DFT results

| compound | theory | result |
|---|---|---|
| tetragonal ZnGa₂Te₄ (100) grown on cubic NbRuSb (100) | r2SCAN+rVV10 | work of separation 1.25 J/m²; shortest distance across 2.54 Å; interface dipole 1.60 eV |
| D0a TaNi₃ (010) grown on rhombohedral InSe (0001) | r2SCAN+rVV10 | shortest distance across 2.30 Å; interface dipole -0.10 eV |